Simulation summary

formula & space group & case & method & remark & result \\
\hline
rhombohedral LiLa$_2$FeO$_6$ & R-3 & -0.75% uniaxial strain parallel to [0001] & HISS & not the ground state & hole mass (harmonic mean over directions) 1.405 m_e; largest spin moment on one atom 2.814 μB \\
tetragonal Ta$_2$Ir & I4/mmm & - & DFT-LDA & - & density of states within about 0.2 eV of the Fermi level 0.965 states/eV per atom; mean Fermi velocity 3.659 10⁵ m/s \\
cubic TaTiW$_2$ & Fm-3m & - & vdW-DF2 & - & volume 17.5 Å³ per atom \\
triclinic Mo$_2$RuTe$_4$ & P-1 & - & DFT (r2SCAN) & - & volume 25.9 Å³ per atom \\
tetragonal Mg$_6$SnSiO$_2$ & P4/mmm & - & DFT (r2SCAN) & - & density of states within about 0.2 eV of the Fermi level 0.060 states/eV per atom; shear modulus (Hill average) 61.31 GPa; Young's modulus (Hill average) 148.3 GPa; elastic constant C11 168.6 GPa; elastic constant C12 36.37 GPa; elastic constant C13 48.85 GPa \\
Mn2Co4AlGe & R-3m & - & DFT (PBEsol) & - & elastic constant C13 114.1 GPa; elastic constant C33 436.3 GPa; elastic constant C44 94.08 GPa; largest spin moment on one atom 2.777 μB; Poisson's ratio (Hill average) 0.287; longitudinal speed of sound in a polycrystal 6.669 km/s \\
tetragonal Sr$_2$Pt$_4$AgP$_3$ & P-4m2 & - & DFT (PBEsol) & - & volume 18.3 Å³ per atom \\
Y2Ga2Se & R-3m & -1.5% biaxial strain in the (0001) plane & DFT (r2SCAN) & - & lattice constant a 4.048 Å; lattice constant c 23.13 Å; density 6.013 g/cm³; mean distance to the nearest neighbour 2.727 Å; shortest distance from Ga to its first shell of neighbours 2.417 Å; longest distance from Ga to its first shell of neighbours 2.417 Å \\
NiPdSn8 & C222 & - & DFT-LDA & doubtful & density of states within about 0.2 eV of the Fermi level 0.360 states/eV per atom \\
trigonal AuNiGa$_2$ & P3m1 & - & PET-OMat-S (machine-learned potential) & - & energy of formation -0.04 eV per atom \\
BaMoV2O8 & P-3m1 & - & hybrid DFT (HSE06) & - & calculated band gap 0.00 eV \\
orthorhombic ScAlGe & Cmcm & - & r2SCAN+rVV10 & - & volume 17.7 Å³ per atom \\